tetragonal AgAl (space group P4/nmm, #129) / DFT-PBEsol / near-Fermi-level density of states (DOS, window half-width ≈ 0.4 eV): 0.248 states/eV per atom
Ti4GaSn (space group P-6m2), 1 + 1 superlattice / MACE-MPA-0 (machine-learned potential) / isotropic shear modulus μ (Hill approximation): 64.65 GPa / polycrystalline Young's modulus (Hill): 167.2 GPa / maximum phonon frequency at Γ (simulation cell): 272.1 cm^-1
TlLuPI, two-dimensional structure, parallel bilayer, Tl-on-Lu stacking / DFT-HSE06 (remark: doubtful: the run may have ended in a false, metastable or unconverged electronic or spin state) / theoretical lowest direct bandgap: 2.619 eV
LaScAl2O6 (space group P4/mmm), 1 + 1 superlattice / DFT-PBEsol / m$_e$*: 0.74 mₑ
MoTe$_2$, two-dimensional structure, bilayer, 180° twist, Te above a hollow site / rev-vdW-DF2 (remark: doubtful: two programs disagree under rev-vdW-DF2) / binding energy per unit area between the two layers: 0.282 J m-2
orthorhombic AlYSi (space group Cmcm, #63) / rSCAN / theoretical bandgap: 0.00 eV
SnSiCS, two-dimensional structure, bilayer, 0° twist, Sn atop Sn / HSE03 / theoretical bandgap: 0.17 eV
cubic PbCdCs$_2$F$_6$ (space group Fm-3m, #225), superlattice, 1/1 stacking / DFT (LDA) / directionally averaged hole effective mass (harmonic mean): 0.757 mₑ
Hf2N2IBr, sheet / DFT (LDA) (remark: doubtful) / ionization energy: 5.53 eV
V (space group Im-3m) / DFT-PBEsol / near-Fermi-level density of states (DOS, window half-width ≈ 0.4 eV): 1.570 states/eV per atom / unscreened plasma energy averaged over polarisation directions: 8.436 eV / bulk resistivity × MFP, directional mean: 3.366 10⁻¹⁶ Ω m² [experiment: plasma energy = 4.92 eV (from infrared Drude fit, optical)]
trigonal AlB$_2$N$_3$ (space group P3m1, #156) / DFT (LDA) (remark: doubtful: it includes the strain energy of another functional's geometry) / ΔE$_f$: -1.25 eV atom⁻¹
WSe2, sheet / MACE-MPA-0 (machine-learned potential) (remark: doubtful: it includes the strain energy of another functional's geometry) / ΔE$_f$: -0.58 eV atom⁻¹